Simulation summary

Formula & Symmetry & Case & Functional & Result \\
\hline
Na3Cu4Se4 & P2/m & - & r²SCAN+rVV10, from the optical spectrum & free-carrier plasma energy 2.28 eV \\
Na4TiSe4 & Pnma & gap: HSE06, wavelength: 589, thickness: 500 & r²SCAN with spin-orbit coupling, by independent particles and with the shift to HSE06's gap, where absorption reaches 1 per μm & photon energy at α = 1 × 10⁴ cm⁻¹ including spin-orbit coupling (SOC) 3.11 eV \\
Li2TlSb & Fm-3m & - & HSE06 hybrid DFT & volume 22 Å^3/atom \\
Li2CeBr6 & P-31m & - & HSE06 hybrid DFT & computed electronic band gap 2.3 eV \\